Computed values

Crystal & Space group & Case & Method & Remark & Result \\
\hline
bare Mo(110) & - & C atom (bonded to H and 2 N) of intact adsorbed 1,2,4-triazole, coverage 0.89 per nm² & r2SCAN on r2SCAN+rVV10 geometries & - & Bader charge of C (ground state) 0.78 e; Bader charge of C (with the core hole, counting its charge) -0.43 e; adsorbate's gain of Bader electrons with the core hole (which overstates the charge transfer) 0.86 \\
indium zinc oxide (amorphous, 1 In per 3 Zn) & - & In atom (bonded to 5 O and 1 H; to 5 O without the defect; 2.20 Å from the defect) at interstitial H (charge -1; as H on metal; nearest metals Zn at 1.6 Å, Zn at 1.8 Å, In at 2.2 Å, Zn at 2.6 Å and Zn at 3.4 Å) & HSE06 on r2SCAN geometries & such values missed their lab check, which had only other elements; a learned potential made the glass; usually not the lowest form at this charge; includes a lasting rearrangement of the glass; the sign means little, as η is near 1 & quadrupole coupling C_Q of ¹¹⁵In 166 MHz \\
cleavage of the Si-N bond in Si(NH$_{2}$)$_{2}$F-NHSiH$_{3}$ (a Si3N4 model cluster) by aqueous F⁻ & - & 3 extra explicit H2O, [etchant] = 1 M, associative pathway & ωB97M-V/SMD//B3LYP-D4 & this method missed its lab check; the change with temperature is unreliable; ωB97M-V's Si-N barriers are far below those from measured etch rates & Gibbs energy barrier at 80 °C (largest rise from the reactants or any minimum reached first) 83.4 kJ/mol; log10 of the Eyring rate per bond in s⁻¹ (80 °C, 1 mol/L of etchant) 0.5 \\
Ru(dmbd)(CO)3 adsorbed on Ru(10-11) & - & dmbd: 2,3-dimethylbutadiene & optB88-vdW//rev-vdW-DF2 & the same calculation in rev-vdW-DF2 missed its lab check on binding energies; some starts fell apart, so it may be short-lived & harmonic free energy of adsorption at 10 Pa (200 °C) -2.65 eV; harmonic free energy of adsorption at 10 Pa (300 °C) -2.32 eV; harmonic free energy of adsorption at 10 Pa (400 °C) -1.98 eV \\
unsaturated Si bond with three Si back-bonds near the SiO$_{2}$/Si$_{0.75}$Ge$_{0.25}$(001) interface, Si$_{0.75}$Ge$_{0.25}$ being strained to Si & - & 0.8 Å into the Si0.75Ge0.25 from interface 2, total charge 0, reaction: Si• + HF → Si-F + H & hybrid DFT (HSE06) & one path at one site in one model; the released atom ends up bonded, not free; the products have a lower arrangement; not checked against measurements & energy of the final state relative to the neutral dangling bond alone and HF in the gas -0.23 eV \\
rutile GeO$_{2}$ & - & chlorine replacing oxygen (ClO), defect charge of +1 & hybrid DFT (HSE06) & rough, as an atom is too loosely held to be harmonic & on-site force constant of Cl (softest direction) 2.5 eV/Å²; on-site force constant of Cl (intermediate direction) 20.9 eV/Å²; on-site force constant of Cl (stiffest direction) 34.8 eV/Å² \\
monoclinic InGaZnO$_{4}$ & P2/m & rhenium replacing gallium (ReGa), cation-ordered cell, M = 2 μB at charge +2, M = 3 μB at charge +1 & HISS & such values missed their lab check & vertical photoionization energy (electron release from charge +1) 2.40 eV; vertical emission energy if radiative (hole capture at charge +1) 1.65 eV \\
amorphous Al2O3 with 7.2 OH per nm² & - & reaction [C6H5N]H* + Ru(EtCp)2 → [C6H5N]Ru(EtCp)* + EtCpH (Ru(EtCp)2 = bis(ethylcyclopentadienyl)ruthenium) at a full inhibitor layer of aniline (bound by aniline + OH* → C6H6N* + H2O; 4.5 per nm²), less one molecule per cell,, 1.11 nm² cell, gas at 10 Pa & transition-state theory on ωB97M-V//r2SCAN+rVV10 & not checked against measurements; a higher saddle may lie on the way; crowded by its periodic images; one patch of a glass that a learned potential made; the slab has a lower form; with estimated vibrations & log10 of the net rate per site in s⁻¹, ignoring competing reactions (150 °C) -41.4; log10 of the net rate per site in s⁻¹, ignoring competing reactions (250 °C) -33.9; log10 of the net rate per site in s⁻¹, ignoring competing reactions (350 °C) -28.9 \\